First-principles data

| Crystal | Case | Method | Remark | Harm. freq. [cm⁻¹] |
|---|---|---|---|---|
| hydroxyl-covered (0001) facet of hexagonal-phase La₂O₃ (10.0 OH/nm²) | band of the bend of OH bonded to Hf and two La (the 3rd highest in wavenumber of 3 such; one mode per cell) at the reacting site before the step O-H* + O-HfCl3* → (O)2HfCl2* + HCl (earlier: HfCl4 binds at O-H and loses Cl as HCl), 1.2 nm² supercell | rev-vdW-DF2 | such values missed their lab check in r2SCAN+rVV10; one of several forms of this termination | 752 |